DFT results

Compound; Symmetry; System; Method; Result
C1 Nb1; #225; under uniaxial tension along [100], all other stress components relaxed; r²SCAN; "ε_trans along [010] at ε_axial = +1% -0.2 %; ε_trans along [010] at ε_axial = +2.5% -0.4 %; ε_trans along [010] at ε_axial = +5% -0.7 %"
N2 O1 Si2; #36; sinoite structure, c < b < a convention, loaded in tension along [010], lateral stresses free to relax; r²SCAN; "ε_trans (⊥ load, ⊥ [100]) at ε_axial = +1% -0.1 %; ε_trans (⊥ load, ⊥ [100]) at ε_axial = +2.5% -0.2 %; ε_trans (⊥ load, ⊥ [100]) at ε_axial = +5% -0.5 %; ε_trans (⊥ load, ⊥ [100]) at ε_axial = +7.5% -0.9 %; ε_trans (⊥ load, ⊥ [100]) at ε_axial = +10% -1.4 %; ε_trans (⊥ load, ⊥ [100]) at ε_axial = +12.5% -2.0 %"
W; #229; ordered alloy formed by replacing 1 out of every 16 W atoms with Ir, neutral W15Ir supercell, space group Pm-3m, uniaxial tension along [100], transverse stresses relaxed; r²SCAN; ε_trans (⊥ load, ⊥ [010]) at ε_axial = +15% -4.9 %
InP; F-43m; ordered alloy with Ge on 1 of 8 In sites, neutral In7GeP8 cell of symmetry F-43m, in tension along [111], other stresses relaxed; r²SCAN; "ε_trans along [1-10] at ε_axial = +15% -2.7 %; ε_trans along [1-10] at ε_axial = +17.5% -2.8 %; ε_trans along [1-10] at ε_axial = +20% -2.8 %"